{"compound": "V4Ni5Sb5", "space_group": "I-4", "method": "DFT-r2SCAN", "heat of formation [eV per atom]": -0.24}
{"compound": "Li2Mg4GeAs2", "space_group": "P3m1", "method": "DFT-HSE06", "theoretical minimum direct energy gap [eV]": 1.56}
{"compound": "CaAlAcO4", "space_group": "#107", "method": "TASK", "theoretical E_g^dir − E_g (TASK) [eV]": 0.55}
{"compound": "Sc3TcPt2Sb3", "space_group": "Imm2", "method": "r2SCAN+rVV10", "magnetization M [μ_B/atom]": 0.19}
{"compound": "Ba12Ni2Sn5", "space_group": "#174", "method": "DFT-r2SCAN", "magnetization M [μ_B/atom]": 0.00}
{"compound": "Pt3O4", "space_group": "#223", "system": "metal: Mg", "method": "DFT-r2SCAN", "lower limit of the electrochemical stability window vs. Mg [V]": 2.65, "theoretical Mg capacity of the first reduction plateau [mAh/g]": 55}
{"compound": "Ba3Ho4O9", "space_group": "#146", "method": "DFT-PBEsol", "remark": "4f moments left out", "magnetization M [μ_B/atom]": 0.00}
{"compound": "Fe2CrBr6", "space_group": "#58", "method": "r2SCAN+U+rVV10", "highest magnetic moment on any atom [μB]": 3.60, "magnetization [T]": 0.00, "energy by which FM order is favored over the best competing order [meV per magnetic atom]": -30}
{"compound": "Cs2TlVF6", "space_group": "#225", "method": "r2SCAN+U", "heat of formation [eV per atom]": -2.95}
{"compound": "LiAlS2", "space_group": "Pna21", "method": "DFT-PBE", "shear modulus [GPa]": 23, "Young's modulus of elasticity [GPa]": 58}
{"compound": "LiMg(CN2)(N3)", "space_group": "P21/m", "method": "DFT-r2SCAN", "magnetization M [μ_B/atom]": 0.00}
{"compound": "V3NF3", "space_group": "P-4m2", "method": "r2SCAN+U", "heat of formation [eV per atom]": -1.93}